Computed values

cleavage of the CHF<sub>2</sub>CF<sub>2</sub>CF<sub>2</sub>–H bond in gas-phase CHF<sub>2</sub>CF<sub>2</sub>CHF<sub>2</sub>, parent molecule: 1,1,2,2,3,3-hexafluoropropane by PBE0-D3(BJ)//ωB97X-D3(BJ) (remark: not checked against measurements) -> 0 K bond dissociation energy 4.15 eV
PdCl<sub>3</sub>(OH)²⁻ (aq), S = 0 state in square-planar geometry by ωB97M-V/SMD//B3LYP-D4 with 12 explicit outer waters -> Σq_IAO(outer H2O) -0.45 e
α-cristobalite SiO<sub>2</sub> (101) with silanol number α<sub>OH</sub> = 4.9 nm⁻² (single silanols), C atom (in C9H27N3Sn; bonded to 3 H and N; one of 6 alike) of reacted Sn(iPr)(NMe2)3 (turned into C9H27N3Sn (with H2 from the slab, on O)), 0.61 nm⁻² coverage by r²SCAN+rVV10 (remark: other products may be lower) -> smallest bonded C–H distance 1.09 Å, longest C-H bond distance 1.10 Å, d_C-N 1.45 Å, height z (z = 0 at the top heavy atom of the adsorbate-free surface) 4.8 Å
Si<sub>36</sub>F<sub>8</sub>O<sub>68</sub> model of FSG (SiOF) containing 7 atom % F, one Cl2 molecule, at the bottleneck of one cell, in a ring of 12 Si and 12 O atoms, centered 2.47 Å from the nearest atom of the unperturbed glass, shortest contact Cl–F 2.77 Å by PBE0-D3(BJ) on r²SCAN+rVV10 geometries (remark: not checked against measurements; the glass is a bond-switching model) -> gas permeation barrier, taken as the maximum insertion energy along the easiest path through the glass with respect to the free gas 0.51 eV, diffusion barrier (highest point on the lowest-barrier path through the glass, relative to the lowest-energy site) 1.05 eV
an adlayer of PF3 on Al/Ir-terminated IrAl(110), 1.02 nm² cell by RPBE//rev-vdW-DF2 (remark: not checked against measurements) -> mean adsorption energy per adsorbate at 1.0 per nm² (negative values mean binding) -1.43 eV, mean adsorption energy per adsorbate at 2.0 per nm² (negative values mean binding) -1.41 eV, mean adsorption energy per adsorbate at 2.9 per nm² (negative values mean binding) -1.37 eV, mean adsorption energy per adsorbate at 3.9 per nm² (negative values mean binding) -1.33 eV, mean adsorption energy per adsorbate at 4.9 per nm² (negative values mean binding) -0.95 eV, mean adsorption energy per adsorbate at 5.9 per nm² (negative values mean binding) -0.54 eV
gaseous Rh(C2H4)2Cp by PBE0-D3(BJ) -> shortest center-to-ligand Rh-C bond length 2.105 Å, longest Rh–C distance, centre to ligand 2.272 Å, intrinsic atomic orbital (IAO) charge on the central Rh 0.76 e, Bader partial charge on the central rhodium atom 0.51 e
W (Im-3m), Mg on W's site by LAK + defect scattering theory (remark: spin-orbit coupling would change it) -> residual resistivity increase per at.% of defects, dilute limit 12.5 μΩ cm per at.%
Rh<sub>3</sub>Te<sub>8</sub> (R-3), cell and coordinates from the r²SCAN meta-GGA by r²SCAN with spin–orbit coupling + Boltzmann transport with a constant mean free path (remark: the same calculation in r2SCAN missed its lab check; without dispersion, so weakly bound layers or chains may lie too far apart; so anisotropic that a polycrystal's value can lie far from the mean) -> ordinary Hall effect (OHE) coefficient in a weak a-axis magnetic field at 295 K (negative for electrons) -18.3 ×10⁻¹⁰ m³/C, low-field ordinary Hall coeff. (295 K, B ∥ c, n-type negative) -15.7 ×10⁻¹⁰ m³/C, direction-averaged initial slope dρ_H/dB of the ordinary Hall resistivity at 295 K (negative if electron-like) -17.5 ×10⁻¹⁰ m³/C